Computed values

HSE06 ΔSCF on r2SCAN+rVV10 geometries gives a Cl atom (in Cl3Si; bonded to Si; one of 3 alike) of the adsorbed product of the step O-H* + Si(nPr)Cl3 → O-SiCl3* + C3H8 on OH-terminated amorphous SiO2 (4.1 OH nm⁻²) (0.69 nm⁻² coverage) (remark: not checked against measurements; one small patch, and a learned potential made the glass; the surface is metastable, as it has a lower form; the product may have lower forms) a core-level Cl 2p3/2 binding-energy shift (relative to Cl bonded to Si in gaseous Si(nPr)Cl3) of 0.10 eV.
PBEsol ΔSCF on r2SCAN+rVV10 geometries gives a Cl atom (bonded to B, and to 2 Ru of the surface) of intact adsorbed BCl3 on Ru(0001)-p(2×2)-O (θ = 1/4, hcp sites) (0.99 nm⁻² coverage) (remark: not checked against measurements; at best metastable, as a reacted form is lower) a ΔBE(Cl 2p3/2) vs. Cl bonded to B in BCl3(g) (adsorbate-free surface work function Φ added) of -2.43 eV.